Calculated properties

VGe2Sb [R3m]; PET-MAD-S 1.6 (machine-learned potential); elastic modulus C44: 17.82 GPa; ν_H: 0.315; longitudinal sound velocity v_l (polycrystalline): 3.563 km s⁻¹; isotropic aggregate V_S: 1.852 km s⁻¹; elastic Debye temperature θ_D: 228.2 K
LaNbN2Cl2 [R3m]; PET-OMat-S+D3(BJ) (machine-learned potential); elastic modulus C44: 12.58 GPa; ν_H: 0.357
AgCuBr2 [R3m]; PET-OMat-S (machine-learned potential); elastic modulus C44: 5.72 GPa; ν_H: 0.405; longitudinal sound velocity v_l (polycrystalline): 2.892 km s⁻¹; isotropic aggregate V_S: 1.157 km s⁻¹; elastic Debye temperature θ_D: 130.5 K
BeGeAs2 [I-42d]; DFT-PBE; elastic modulus C44: 62.58 GPa; ν_H: 0.201; longitudinal sound velocity v_l (polycrystalline): 5.413 km s⁻¹; isotropic aggregate V_S: 3.310 km s⁻¹; elastic Debye temperature θ_D: 398.7 K
MnFe2Ni2 [I4mm]; MACE-MPA-0 (machine-learned potential); elastic modulus C44: 121.0 GPa
ZnGeBr6 [R3]; PET-MAD-S 1.6+D3(BJ) (machine-learned potential); elastic modulus C44: 5.05 GPa; ν_H: 0.271
LiBiO3 [R-3]; r2SCAN+rVV10; elastic modulus C44: 11.33 GPa; Γ-point frequency of the computational cell's topmost phonon branch: 567.6 cm^-1; ν_H: 0.345; longitudinal sound velocity v_l (polycrystalline): 3.893 km s⁻¹; isotropic aggregate V_S: 1.895 km s⁻¹; elastic Debye temperature θ_D: 275.4 K
RuCoCu2 [P3m1]; PET-OMat-S (machine-learned potential); elastic modulus C44: 59.65 GPa; ν_H: 0.304; longitudinal sound velocity v_l (polycrystalline): 5.275 km s⁻¹; isotropic aggregate V_S: 2.797 km s⁻¹; elastic Debye temperature θ_D: 403.2 K